DFT results

formula	symmetry	system	functional	result
CsI	-	film with its surfaces parallel to the (110) planes, thickness t ≈ 11 Å	HSEsol	calculated minimum vertical band gap 4.384 eV
Bi4Sb4S6Te5Se	Pm	-	r²SCAN+rVV10	directionally averaged hole effective mass (harmonic mean) 1.600 m_0